Simulation summary

At the DFT-r2SCAN level, a neutral vacant nitrogen site (VN) in Hf₂ON₂ in Ibca, no. 73 (under nitrogen-rich conditions) shows a formation energy of 4.41 eV.
According to DFT-r2SCAN, a neutral vacant cadmium site (VCd) in Na₂Cd₁₅Si₈O₃₂ in P1̄, no. 2 (under cadmium-rich conditions) has a formation energy of 3.68 eV.
At the DFT-r2SCAN level, a neutral vacant oxygen site (VO) in Ag₈Ru₈O₂₇ (silver ruthenium oxide) in P4̄m2, no. 115 (under oxygen-rich conditions) shows a formation energy of 0.28 eV.
At the DFT-r2SCAN level, a neutral vacant nickel site (VNi) in intermetallic LaNi₂Pt₃ in P6/mmm, no. 191 (under nickel-rich conditions) shows a formation energy of 0.62 eV.